First-principles data

HISS gives the (11-20) surface plane of rhombohedral BaAgZn₂ (#160) (6.7 Å film) a density of states within about 0.2 eV of the Fermi level of 0.410 states/eV per atom.

PBEsol predicts that the (010) surface plane of monoclinic CaIrO₄ (#14) (10.3 Å film) (remark: doubtful: the cell isn't fully relaxed) has a calculated band gap of 0.00 eV.

LDA gives the (100) surface plane of monoclinic Ti₂NbPd₈ (#12) (13.2 Å film) a work function of 4.02 eV.

HSE06 gives a neutral vacancy on the Pd sublattice in tetragonal BaPdGeSi₂ (#107) (45-atom cell, from the pure elements) (remark: doubtful: it includes the strain energy of another functional's geometry) a formation energy of 3.16 eV.

r2SCAN+rVV10+SOC predicts that substitutional Ag on the Ta site (11-fold site) in orthorhombic Ta₅Si₃ (#69) (1 in 20) has a density of states within about 0.4 eV of the Fermi level of 0.314 states/eV per atom.

HSE06 gives S substituting for P in CaRhP (P213) (1 in 8) a substitution energy of -0.08 eV.

optPBE-vdW predicts that a neutral In-on-Au antisite in NiAuIn4 (P4/mmm) (24-atom cell) has a density of states within about 0.4 eV of the Fermi level of 0.420 states/eV per atom.

HSE06 gives the (100) surface plane of tetragonal Ba₂Au₅Ga (#107) (16.3 Å film) a work function of 3.76 eV.

AM05 predicts that Na substituting for Rb in RbKPdBr4 (Pmmm) (1 in 8) has a substitution energy of 0.89 eV.

LDA predicts that orthorhombic Ga₅N₂P₂As (#44) (remark: doubtful: the gap is so narrow that the bands may be inverted) has a hole mass (harmonic mean over directions) of 0.128 m_e.

rVV10 predicts that monoclinic InRhF₆ (#12) has a calculated smallest direct gap of 1.524 eV.

HSE06 predicts that Zr substituting for Nb in L12 NbRu3 (Pm-3m) (25% Zr) has a density of states within about 0.4 eV of the Fermi level of 0.831 states/eV per atom.

r²SCAN predicts that monoclinic Al₆SbPAs₄ (#8) (remark: doubtful) has a mean electron effective mass of 0.32 electron masses.

HSE06 gives a neutral Ag vacancy in AgF (P63/mmc) (36-atom cell, F-rich) (remark: doubtful: it includes the strain energy of another functional's geometry) a formation energy of -0.36 eV.

HSE06 gives the (100) surface plane of tetragonal Ba₃LaO₄ (#139) (5.4 Å film) a calculated band gap of 0.00 eV.

r²SCAN gives a neutral vacancy on the Se sublattice (site 2 of 2) in rhombohedral Y₈Pt₃PSe₄ (#166) (32-atom cell) a mean outward shift of the defect site's first shell of neighbours of 0.003 Å and a largest shift of a host atom of 0.038 Å.

WC gives the (101) surface plane of tetragonal Cs₂TeI₄ (#139) (19.3 Å film) an ionization potential of 4.85 eV.

r²SCAN gives substitutional P on the Se site (site 3 of 3) in monoclinic La₆GeSe₅ (#12) (1 in 15) a density of states within about 0.4 eV of the Fermi level of 0.462 states/eV per atom.

r²SCAN gives tetragonal Ta₄Mn (#87) a volume of 16.6 Å³ per atom.

r2SCAN+D3(BJ) predicts that substitutional Al on the Ta site in wolframite-type ScTaO₄ (1 in 4) has a net spin moment of the cell of 2 μB and a largest spin moment on one atom of 0.737 μB.

r²SCAN predicts that the (010) surface plane of orthorhombic Pd₃As₂ (#72) (15.4 Å film) has a density of states within about 0.2 eV of the Fermi level of 0.363 states/eV per atom.

HSE06 predicts that W substituting for Hg in zinc-blende HgSe (F-43m) (1 in 16) (remark: doubtful: it includes the strain energy of another functional's geometry) has a substitution energy of 2.75 eV.

PBEsol gives the (010) surface plane of monoclinic Ba₂Al (#12) (6.8 Å film) a surface energy of 0.40 J/m².

HSEsol predicts that monoclinic Ti₃AgAl₄ (#10) has a density of states within about 0.4 eV of the Fermi level of 0.522 states/eV per atom.

HSE06 gives the (101) surface plane of tetragonal Nb₃IrPt₂ (#123) (8.2 Å film) a work function of 4.50 eV.

LDA gives a neutral vacancy on the Ag sublattice (site 2 of 4) in tetragonal Ag₉Ga₂Sn (#123) (24-atom cell, from the pure elements) (remark: doubtful: it includes the strain energy of another functional's geometry) a formation energy of 1.02 eV.

LDA predicts that V2Sn (I4/mmm) has a density of states within about 0.2 eV of the Fermi level of 0.704 states/eV per atom and a mean Fermi velocity of 3.135 10⁵ m/s.

rev-vdW-DF2 gives substitutional Pt on the Ga site in MAX-phase Nb₂GaC (1 in 8) a density of states within about 0.4 eV of the Fermi level of 0.407 states/eV per atom.

PBEsol predicts that the (0001) surface plane of hexagonal Ba₃RhC₃N₃ (#176) (8.6 Å film) has a work function of 2.07 eV.

OFR2 predicts that cubic TaRu₂Fe (#225) has a calculated band gap of 0.00 eV.

OFR2 gives a neutral vacancy on the Se sublattice in cubic ordered ScSe₀.₂₅S₀.₇₅ (#221) (32-atom cell) a density of states within about 0.4 eV of the Fermi level of 0.607 states/eV per atom.

HSE06 gives monoclinic AuAg₆In₂ (#12) a density of states within about 0.4 eV of the Fermi level of 0.246 states/eV per atom.